Simulation summary

Calculations on a neutral Te atom on Si's site in H-covered Si(001)-2×1, strained by +3.0% in its plane (2.51 nm² cell) with r²SCAN+rVV10 (remark: this method missed its lab check) yield a segregation energy from layer 9 to layer 6, negative if favorable of -0.02 eV and a segregation energy from the 9th atomic layer to the surface layer, with the displaced H of that site given off as ½ H2, negative if favorable of -1.46 eV.

Calculations on a neutral Pb atom on Si's site in bromine-terminated Si(001)-2×1 surface (periodic surface cell, 2.36 nm²) with RPBE//r²SCAN+rVV10 (remark: r2SCAN+rVV10 missed its lab check) yield a segregation energy from layer 9 to layer 6, negative if favorable of -0.02 eV.

Calculations on a neutral Ga atom on Si's site in biaxially strained (+1.5%) clean Si(001)-(2×1) (periodic surface cell, 2.44 nm²) with rev-vdW-DF2//r²SCAN+rVV10 (remark: r2SCAN+rVV10 missed its lab check; a bare dimer is flat rather than buckled in some state; may include the trapping of the dopant's carrier; on this stretched face a flat dimer may be lower) yield a segregation energy from layer 9 to layer 6, negative if favorable of -0.03 eV.

With RPBE//r²SCAN+rVV10, we obtain for a neutral In atom on Si's site in clean Si(001)-2×1 (4-dimer supercell) (periodic surface cell, 1.18 nm²) (remark: r2SCAN+rVV10 missed its lab check; may include the trapping of the dopant's carrier) a segregation energy from layer 9 to layer 6, negative if favorable of -0.05 eV.